First-principles data

| compound | symmetry | case | functional | remark | result |
|---|---|---|---|---|---|
| Al8Mo3 | C2/m | Al vacancy, the 4i Al site whose nearest neighbor is Al at 2.68 Å, cell with β = 101° | r²SCAN + dilute-defect thermodynamics | not checked against measurements | effective formation energy at low temperature (stoichiometric crystal) 2.33 eV |
| gas-phase DEA reaction TaHCl₂ + e⁻ → TaHCl⁻ + Cl | - | - | ωB97M-V//ωB97X-D3(BJ) | not checked against measurements; a ground state's spin is unsure | thermochemical threshold energy at 0 K 3.82 eV |
| hydroxyl-terminated α-Al₂O₃(0001), 15.3 bridging OH per nm² | - | reaction O-H* + O-SiH2(NHtBu)* → (O)2SiH2* + tBuNH2 (later ligand exchange; following O-H* + SiH2(NHtBu)2 → O-SiH2(NHtBu)* + tBuNH2; the grafted Si is bonded to one O of the surface), slab model with a 1.37 nm² lateral cell | r²SCAN+rVV10 | this method missed its lab check on barriers; a higher saddle may lie on the way | activation barrier 0.87 eV |
| pristine W(110) | - | tetrakis(ethylmethylamido)hafnium adsorbed on a full inhibitor layer of 3-hexyne (bound by hexyne → C6H9* + ½ H2; 3.4 per nm²), less one molecule per cell,, 1.48 nm² of surface per supercell | optB88-vdW//r²SCAN+rVV10 | not checked against measurements | molecular adsorption energy (negative if bound) -1.23 eV |